DFT results

## low-density amorphous InGaZnO4 (4.75 g/cm³), O atom (of those within 4 Å) whose 1s level changes most at interstitial H (charge -1)
LAK on r2SCAN geometries results
remark: such values missed their lab check; a learned potential made the glass; some sites aren't minima in HSE06; some sites include a lasting rearrangement of the glass; most sites probably have a lower form
¹⁷O C_Q magnitude (mean of the 3 sites with 2 In and 2 Ga neighbors): 2.65 MHz
size of the quadrupole coupling C_Q of ¹⁷O (mean over the 3 sites where it's bonded to 2 In, 1 Ga and 1 Zn): 2.95 MHz
¹⁷O C_Q magnitude (mean of the 4 sites with 2 In and 1 Zn neighbors): 3.93 MHz
size of the quadrupole coupling C_Q of ¹⁷O (mean over the 7 sites where it's bonded to 1 In, 1 Ga and 1 Zn): 4.16 MHz